Computed values

Q: What does r²SCAN give for a Na_In center in Ti2InN MAX phase (1 in 8)?
A: The D(E) averaged from about 0.4 eV below to about 0.4 eV above E_F is 0.533 states/eV per atom.

Task: estimate the r²SCAN result for Hf2Pt2InSb (space group I-42d).
Answer: theoretical band gap 1.0 eV

Q: What does MACE-MPA-0 (machine-learned potential) give for CoNiCu2 (space group R-3m)?
A: The ΔH_f is 0.1 eV/atom.

Task: estimate the r²SCAN result for the (010) Ca3Pd2Sn3 surface (space group C2/m) (6.9 Å film).
Answer: D(E) averaged from about 0.2 eV below to about 0.2 eV above E_F 0.520 states/eV per atom

Task: estimate the rMS-RPBEl result for the (10-10) Mg3RuRh2Sn3 surface (space group P-62m) (19.5 Å film) (remark: doubtful: it includes the strain energy of another functional's geometry).
Answer: surface formation energy 1.3 J m⁻²

Task: estimate the rev-vdW-DF2 result for the (11-20) surface of LaPd2Ga (space group R-3m) (6.6 Å film).
Answer: work function 3.7 eV

Task: estimate the HSE12s+SOC result for Hf2VC3 (space group I4/mmm).
Answer: D(E) averaged from about 0.2 eV below to about 0.2 eV above E_F 0.271 states/eV per atom

Task: estimate the r²SCAN result for BaNbP2O8 (space group P-3m1).
Answer: D(E) averaged from about 0.4 eV below to about 0.4 eV above E_F 0.386 states/eV per atom